1. Sc2AlIn2GaN6 in C2: DFT (LDA) (remark: doubtful) electron effective mass 0.63 m0
2. monoclinic Zn<sub>6</sub>SeTe<sub>5</sub> in C2: DFT-PBE electron effective mass 0.09 m0
3. tetragonal Zn<sub>4</sub>Se<sub>2</sub>TeS in I-42m: GLLB-SC electron effective mass 0.13 m0
4. β-quartz germania: vdW-DF-cx electron effective mass 0.69 m0
5. tetragonal MgSn<sub>3</sub>O<sub>4</sub> in I4mm: vdW-DF-C09 electron effective mass 0.31 m0
6. 3R-molybdenum diselenide, atomically thin sheet, 4 layers: optB88-vdW electron effective mass 0.56 m0
7. monoclinic PbHg<sub>2</sub>SeTe<sub>2</sub> in Cm: DFT (r2SCAN) electron effective mass 0.18 m0
8. rhombohedral InAlO<sub>3</sub> in R-3c: LAK electron effective mass 0.30 m0
9. monoclinic Al<sub>6</sub>AsP<sub>2</sub>Sb<sub>3</sub> in Cm: r2SCAN+rVV10 electron effective mass 0.16 m0
10. Pb5SnO6 in Pm: rVV10 electron effective mass 0.30 m0
11. Cs2K2Ag2SbBi in Pm: DFT-PBE electron effective mass 0.21 m0
12. MoTe4Br in P-1: DFT (LDA) (remark: doubtful) electron effective mass 0.49 m0